DFT results

Calculations on CaEuI4 in P2/m, No. 10 with r2SCAN+rVV10 yield a V/N of 42.1 Å³ per atom.

Calculations on interstitial Cu in Li2O in Fm-3m with r2SCAN with HSE06 band edges yield a number of unpaired electrons in the +2 charge state of 1, a number of unpaired electrons in the +1 charge state of 0.00, a number of unpaired electrons in the 0 charge state of 1 and a number of unpaired electrons in the -1 charge state of 0.00.

Calculations on a Mg_Al center in Ag2GaAlO4 in P-3m1, No. 164 with r2SCAN with HSE06 band edges (remark: further charges may be stable) yield a (0/1−) defect level above the top of the valence band of 0.36 eV and a (0/1−) defect level below the bottom of the conduction band of 2.06 eV.

Calculations on a Sr_Ba center in B1 BaO (in the growth limit that most favours this defect) with r2SCAN with HSE06 band edges yield a defect formation energy with EF halfway between the VBM and CBM of 0.02 eV.

With r2SCAN with HSE06 band edges, we obtain for a H_i center in LaSi2P6 in Cmc2_1, No. 36 a (1+/1−) defect level above the top of the valence band of 0.99 eV and a (1+/1−) defect level below the bottom of the conduction band of 0.47 eV.

With r2SCAN, we obtain for a random alloy of Ru0.233Fe0.767Si in Pm-3m a ΔEf of -0.32 eV/atom.

With r2SCAN, we obtain for the DyCoGa5(100) surface in P4/mmm, No. 123 (DyCoGa2 termination above 3 Ga and, on the other side, 3 Ga termination above DyCoGa2) a mean E_surf of 1.32 J/m2 and a mean direction-averaged surface stress (tensile positive) of 1.8 N/m.

Calculations on a Cr_Cu center in Cu3VTe3S in R3m, No. 160 with r2SCAN with HSE06 band edges yield a (1+/0) defect level above the top of the valence band of 0.03 eV, a (1+/0) defect level below the bottom of the conduction band of 1.02 eV, a (0/1−) defect level above the top of the valence band of 0.85 eV and a (0/1−) defect level below the bottom of the conduction band of 0.19 eV.

Calculations on a neutral V vacancy in SrV2O6 in Pnma (site 4c at 0.24 0.25 0.41, V-rich) with r2SCAN yield a formation energy of the unrelaxed defect of 16.46 eV and a change in net magnetic moment of 1 μ_B.

Calculations on a random alloy of ZnGe0.5Si0.5P2 in I-42d with r2SCAN yield a mixing enthalpy of 1.3 meV atom⁻¹, a regular solution parameter Ω of 0.021 eV per shared site, a crystal density of 3.80 g cm⁻³ and a departure of the cell volume from Vegard's law (positive if larger) of 0.0 %.

Calculations on a Cr_Si center in 4H-SiC (2b site (1/3, 2/3, 0.25)) with r2SCAN with HSE06 band edges yield a zero-phonon energy for electron capture at a centre of charge +1 of 2.64 eV, a lattice reorganization energy λ (e⁻ capture, initial q = +1) of 0.34 eV, an avg. phonon energy (e⁻ capture at q = +1) of 95 meV, a lower bound to the Huang-Rhys S factor for electron capture at a centre in charge state +1 of 3.5, a classical energy barrier to non-radiative electron capture by the defect in charge state +1 of 3.92 eV and an Eem (radiative e⁻ capture, initial charge +1) of 2.30 eV.

Calculations on Ge on Si's site next to interstitial N in diamond cubic Si in Fd-3m with HSE06 yield a binding energy (positive = bound) for Fermi level at the valence band maximum of 0.10 eV, a binding energy (positive = bound) for Fermi level in the middle of the gap of 0.09 eV, a binding energy (positive = bound) for Fermi level at the conduction band minimum of 0.02 eV and a binding energy (positive = bound) for neutral pair from neutral constituents of 0.09 eV.

With r2SCAN, we obtain for the (10-11) surface of Ca2Zn6Ga in P-3m1 (ending in Ca over Zn) a mean in-plane tensile surface stress of 0.8 N/m.

With HSE06, we obtain for the LiLa2SbO6(010) surface in P2_1/c, No. 14 (O termination above O and La, from the bulk band edges) an ionization potential of 7.26 eV.

Calculations on the (001) surface of Na2LiAlF6 in P21/c (ending in half a plane of Na over F, from the bulk band edges) with HSE06 yield a conduction band minimum below the vacuum level of -0.82 eV.

With r2SCAN, we obtain for β-Bi2O3 a formation energy relative to the convex hull of 8 meV atom⁻¹, an atomization energy per atom of 3.89 eV/atom, a crystal density of 8.91 g cm⁻³ and a DFT+SOC formation energy of -1.104 eV/atom. In the lab, it shows a density of 9.14 g/cm³ (β, tetragonal). In the lab, Bi2O3 (P21/c) shows a cohesive energy of 3.61 eV per atom (heats of formation) and a formation enthalpy of -573.9 kJ/mol.